Computed values

Crystal & Space group & Functional & Result \\
\hline
K2AgMoBr6 & R-3m & r2SCAN+U+rVV10 & V_zz at the Ag nucleus -0.069 ×10²¹ V/m²; asymmetry parameter η of the Ag EFG tensor 0.71 \\
ThSi2-type plutonium disilicide & - & r2SCAN & V_zz at the Si nucleus -2.42 ×10²¹ V/m²; asymmetry parameter η of the Si EFG tensor 0.10 \\
tetragonal F10MnSr4 & I4/m, no. 87 & r2SCAN+U & V_zz at the Sr nucleus 1.62 ×10²¹ V/m²; asymmetry parameter η of the Sr EFG tensor 0.75; magnitude of the Sr quadrupole coupling constant 12.0 MHz; maximum strontium nuclear quadrupole resonance (NQR) frequency 1.90 MHz; V_zz at the Mn nucleus 0.033 ×10²¹ V/m²; asymmetry parameter η of the Mn EFG tensor 0.00 \\
rhombohedral H6Na2O6Pb & R-3, no. 148 & r2SCAN+rVV10 & V_zz at the O nucleus -11.6 ×10²¹ V/m²; asymmetry parameter η of the O EFG tensor 0.89; magnitude of the O quadrupole coupling constant 7.20 MHz; maximum oxygen nuclear quadrupole resonance (NQR) frequency 1.94 MHz; V_zz at the H nucleus 4.17 ×10²¹ V/m²; asymmetry parameter η of the H EFG tensor 0.08 \\
tetragonal Al4InNi15 & P4/mmm, no. 123 & r2SCAN & V_zz at the In nucleus 1.68 ×10²¹ V/m²; asymmetry parameter η of the In EFG tensor 0.00; magnitude of the In quadrupole coupling constant 31.4 MHz; maximum indium nuclear quadrupole resonance (NQR) frequency 5.24 MHz \\
C12H12CuN2O6 & Cc & r2SCAN+rVV10 & V_zz at the Cu nucleus -9.85 ×10²¹ V/m²; asymmetry parameter η of the Cu EFG tensor 0.13; magnitude of the Cu quadrupole coupling constant 52.4 MHz; maximum copper nuclear quadrupole resonance (NQR) frequency 26.3 MHz \\
hexagonal GeNbNi6 & P-6m2, no. 187 & r2SCAN & V_zz at the Nb nucleus -3.68 ×10²¹ V/m²; asymmetry parameter η of the Nb EFG tensor 0.00; magnitude of the Nb quadrupole coupling constant 28.5 MHz; maximum niobium nuclear quadrupole resonance (NQR) frequency 4.75 MHz; V_zz at the Ge nucleus -0.95 ×10²¹ V/m²; asymmetry parameter η of the Ge EFG tensor 0.00 \\
monoclinic AgBr6CdK2 & P21/c, no. 14 & r2SCAN+rVV10 & V_zz at the Cd nucleus -10.4 ×10²¹ V/m²; asymmetry parameter η of the Cd EFG tensor 0.33 \\
TiSi2-type titanium digermanide & - & r2SCAN & V_zz at the Ti nucleus -1.93 ×10²¹ V/m²; asymmetry parameter η of the Ti EFG tensor 0.40; magnitude of the Ti quadrupole coupling constant 11.5 MHz; maximum titanium nuclear quadrupole resonance (NQR) frequency 2.43 MHz; V_zz at the Ge nucleus -10.5 ×10²¹ V/m²; asymmetry parameter η of the Ge EFG tensor 0.44 \\
TlAgMnBr6 & P312 & r2SCAN+U+rVV10 & V_zz at the Tl nucleus 0.37 ×10²¹ V/m²; asymmetry parameter η of the Tl EFG tensor 0.06; V_zz at the Ag nucleus -0.77 ×10²¹ V/m²; asymmetry parameter η of the Ag EFG tensor 0.02; V_zz at the Mn nucleus -0.47 ×10²¹ V/m²; asymmetry parameter η of the Mn EFG tensor 0.04 \\
trigonal As2Pd3S8 & P-3m1, no. 164 & r2SCAN+rVV10 & V_zz at the As nucleus -12.2 ×10²¹ V/m²; asymmetry parameter η of the As EFG tensor 0.00; magnitude of the As quadrupole coupling constant 92.0 MHz; maximum arsenic nuclear quadrupole resonance (NQR) frequency 46.0 MHz \\
tetragonal Co2HfY & P4/mmm, no. 123 & r2SCAN & V_zz at the Y nucleus -4.86 ×10²¹ V/m²; asymmetry parameter η of the Y EFG tensor 0.00; V_zz at the Hf nucleus 8.32 ×10²¹ V/m²; asymmetry parameter η of the Hf EFG tensor 0.00; magnitude of the Hf quadrupole coupling constant 678 MHz; maximum hafnium nuclear quadrupole resonance (NQR) frequency 145 MHz \\
Na5Ti2S6 & C2/c & r2SCAN & V_zz at the Ti nucleus -2.47 ×10²¹ V/m²; asymmetry parameter η of the Ti EFG tensor 0.16; magnitude of the Ti quadrupole coupling constant 14.8 MHz; maximum titanium nuclear quadrupole resonance (NQR) frequency 3.16 MHz \\
tetragonal BiLa5Te4 & I4/mmm, no. 139 & r2SCAN+rVV10 & V_zz at the Bi nucleus 2.20 ×10²¹ V/m²; asymmetry parameter η of the Bi EFG tensor 0.00; magnitude of the Bi quadrupole coupling constant 22.5 MHz; maximum bismuth nuclear quadrupole resonance (NQR) frequency 3.75 MHz \\
tetragonal InIr4La2Si3 & P-4m2, no. 115 & r2SCAN & V_zz at the La nucleus 9.13 ×10²¹ V/m²; asymmetry parameter η of the La EFG tensor 0.11; magnitude of the La quadrupole coupling constant 45.5 MHz; maximum lanthanum nuclear quadrupole resonance (NQR) frequency 9.73 MHz; V_zz at the In nucleus -5.88 ×10²¹ V/m²; asymmetry parameter η of the In EFG tensor 0.00 \\
tetragonal Ir5Nb4Sb5 & I-4, no. 82 & r2SCAN & V_zz at the Nb nucleus -0.97 ×10²¹ V/m²; asymmetry parameter η of the Nb EFG tensor 0.53; magnitude of the Nb quadrupole coupling constant 7.52 MHz; maximum niobium nuclear quadrupole resonance (NQR) frequency 1.22 MHz \\